| Crystal | Case | Theory | Remark | Result |
|---|---|---|---|---|
| Si-terminated MoSi2(10-11) slab (hexagonal bulk structure) with CH3C(CH3)N adsorbed | - | RPBE//rev-vdW-DF2 | the same calculation in rev-vdW-DF2 missed its lab check | formation energy E_f with respect to gaseous CH4, NH3 and H2 2.79 eV |
| MoCp2Cl adsorbed on Mo(110) | - | RPBE//rev-vdW-DF2 | the same calculation in rev-vdW-DF2 missed its lab check; some starts fell apart, so it may be short-lived | formation energy referenced to solid Mo and gas-phase CH4, HCl and H2 10.72 eV |
| TiNCl adsorbate on the N/Ti-terminated TiN(100) facet | - | RPBE//rev-vdW-DF2 | the same calculation in rev-vdW-DF2 missed its lab check | formation energy referenced to solid Ti and gas-phase HCl, NH3 and H2 -1.00 eV |
| Ru(tmm)(CO)2 adsorbed on Ru(10-11) | tmm: trimethylenemethane | rev-vdW-DF2 | this method missed its lab check | formation energy referenced to solid Ru and gas-phase CH4, H2O and H2 4.54 eV |
| Ir(CH3NC(CH2)NCH3) adsorbed on Si-terminated IrSi(011) (axes b < a < c) | - | RPBE//rev-vdW-DF2 | the same calculation in rev-vdW-DF2 missed its lab check | formation energy referenced to solid Ir and gas-phase CH4, NH3 and H2 5.91 eV |
| nitrogen incorporated in place of oxygen in an amorphous oxide of In, Ga and Zn in the atomic ratio 2:1:1 | at an O site originally bonded to In at 2.10 Å, In at 2.17 Å, In at 2.19 Å, In at 2.38 Å, Fermi level at the conduction band minimum, against ½N2 and ½O2 | HSE | a learned potential made the glass; not checked against measurements, and a related check on crystals missed; one site in one model; includes a lasting rearrangement of the glass | ΔEf (charge +1) 5.66 eV |
| N on O's site in amorphous InGaZnO4 (cooled at 270 K/ps) | at an O site originally bonded to Zn at 2.00 Å, Zn at 2.00 Å, In at 2.09 Å, Ga at 2.26 Å, Fermi level at the conduction band minimum, against ½N2 and ½O2 | DD-PBE0 | a learned potential made the glass; not checked against measurements, and a related check on crystals missed; one site in one model; includes a lasting rearrangement of the glass | ΔEf (charge +1) 5.15 eV |
| CCC adsorbed on Ir(111) | - | optB88-vdW//rev-vdW-DF2 | the same calculation in rev-vdW-DF2 missed its lab check | ΔE_form (ref. CH4(g) and H2(g)) 5.68 eV |
| interstitial H near the HfO2/Si(001) interface | 0.6 Å into the Si from interface 1, the upper (001) face of Si against HfO2, bonded to 1 O at charge +1, bonded to 1 Hf + 1 Si at charge -1, Fermi level at the VBM of Si, against H2 molecules | HSE | one site in one model; not checked against measurements | ΔEf, charge state 0 1.23 eV; ΔEf, charge state -1 1.72 eV |
| adsorbed Al atom on AlF-precovered Rh(111), AlF precoverage 11.9 × 10¹⁴ cm⁻² | 1.01 nm² cell | r²SCAN+rVV10//rev-vdW-DF2 | the same calculation in rev-vdW-DF2 missed its lab check on clean surfaces; the layer rearranges into a higher form than its reference, and a lower one may exist; the search may have missed a lower arrangement of the layer; the slab's lower magnetic state isn't used | formation energy, Al(s) reference 0.99 eV; change in E_ads with respect to the pristine surface (positive = less strongly bound) 2.06 eV |
| interstitial O near the interface of amorphous Al2O3 on amorphous InGaZnO4 | 3.9 Å into the amorphous InGaZnO4 from interface 1, bonded to 1 Ga + 2 O at charge +2, bonded to 1 Ga + 2 In at charge -2, Fermi level at the VBM of amorphous InGaZnO4, against O2 molecules | r²SCAN | one site in one model; its depth differs with its charge; not checked against measurements | ΔEf, charge state +1 0.50 eV |
| adsorbed CNH on β-phase Mo2N(001) with a mixed Mo–N termination | - | rev-vdW-DF2 | this method missed its lab check; the program warned about an electronic state | formation energy E_f with respect to gaseous CH4, NH3 and H2 0.85 eV |
| F on O's site in amorphous In-Ga oxide (In:Ga = 1:1) | at an O site originally bonded to Ga at 1.84 Å, Ga at 1.86 Å, In at 2.08 Å, Fermi level at the conduction band minimum, against ½F2 and ½O2 | DD-PBE0 | a learned potential made the glass; not checked against measurements; one site in one model; includes a lasting rearrangement of the glass | ΔEf (charge -1) 1.31 eV |
| Pt(CH2)(CH3)2Cp adsorbed on Si-terminated PtSi(011) (axes b < a < c) | - | RPBE//rev-vdW-DF2 | the same calculation in rev-vdW-DF2 missed its lab check | formation energy with Pt(s), CH4(g) and H2(g) as reference states 9.28 eV |
| Ta(NH)F5_ad on N-term. ε-TaN(10-11) | - | r²SCAN+rVV10//rev-vdW-DF2 | the same calculation in rev-vdW-DF2 missed its lab check; some starts fell apart, so it may be short-lived | formation energy referenced to solid Ta and gas-phase HF, NH3 and H2 -10.77 eV |
| CH3C(CH3)CH3 on Si-terminated tetragonal WSi2(112) | - | r²SCAN+rVV10//rev-vdW-DF2 | the same calculation in rev-vdW-DF2 missed its lab check | ΔE_form (ref. CH4(g) and H2(g)) 1.42 eV |
| hydrogen interstitial close to the amorphous Al2O3/amorphous In3GaZn2O8 interface | 2.8 Å into the amorphous In3GaZn2O8 from interface 1, bonded to 1 O at charge +1, bonded to 1 In + 1 Zn at charge -1, Fermi level at the VBM of amorphous In3GaZn2O8, against H2 molecules | HSE | one site in one model; its depth differs with its charge; not checked against measurements | ΔEf, charge state +1 -2.73 eV |
| Ru(CH3C(CH2)C(CH2)CH2) adsorbed on Ru/Si-terminated CsCl-type RuSi(110) | - | r²SCAN+rVV10//rev-vdW-DF2 | the same calculation in rev-vdW-DF2 missed its lab check | formation energy with Ru(s), CH4(g) and H2(g) as reference states 6.19 eV |
| atomic Al adsorbed on Al/Co-terminated CoAl(110) | - | rev-vdW-DF2 | this method missed its lab check | formation energy, Al(s) reference -0.56 eV |
| near-interface Hf interstitial in the m-HfO2(001)/a-SiO2 stack | 1.1 Å into the amorphous SiO2 from interface 2, bonded to 5 O at charge +4, bonded to 6 O at charge -2, Fermi level at the VBM of monoclinic HfO2, against hcp Hf | HISS | one site in one model; includes a wider rearrangement of the stack; the defect moves or rebonds away from this site; a hybrid's energy for a metal is a doubtful reference; not checked against measurements | ΔEf, charge state +3 -12.82 eV; ΔEf, charge state +2 -9.72 eV; ΔEf, charge state +1 -4.42 eV; ΔEf, charge state 0 -0.07 eV; ΔEf, charge state -1 6.44 eV; ΔEf, charge state -2 12.70 eV |
| interstitial O in amorphous In-Ga-Zn oxide (In:Ga:Zn = 4:2:3) | at a site where it rests at charge 0 as a peroxide ion, with O bonded to Ga at 1.96 Å, In at 2.19 Å, and O bonded to In at 2.09 Å, Zn at 2.19 Å, In at 2.64 Å, Fermi level at the conduction band minimum, against ½O2 | HISS | a learned potential made the glass; not checked against measurements, and a related check on crystals missed; one site in one model; includes a lasting rearrangement of the glass | ΔEf (charge -2) -1.71 eV |
| CH3CH2CHC adsorbed on Si-terminated C49-TiSi2(021) (axes a < c < b) | - | RPBE//rev-vdW-DF2 | the same calculation in rev-vdW-DF2 missed its lab check | ΔE_form (ref. CH4(g) and H2(g)) 4.34 eV |
| O vacancy near the amorphous HfO2/amorphous InGa3Zn2O8 interface | 0.7 Å into the amorphous InGa3Zn2O8 from interface 1, at a site bonded to 1 Ga + 1 Hf + 1 Zn, Fermi level at the VBM of amorphous InGa3Zn2O8, against O2 molecules | HSE | one site in one model; a nearby site is lower; a lower state of another sort isn't counted; not converged with the cell's size; a lower structure may be missing; not checked against measurements | ΔEf, charge state +2 -2.88 eV |
| oxygen vacancy near the interface of germanium (001) with Al2O3 | 3.4 Å into the amorphous Al2O3 from interface 2, the lower (001) face of Ge against Al2O3, at a site bonded to 3 Al, Fermi level at the VBM of Ge, against O2 molecules | HISS | one site in one model; includes a wider rearrangement of the stack; not converged with the cell's size; not checked against measurements | ΔEf, charge state +1 5.77 eV |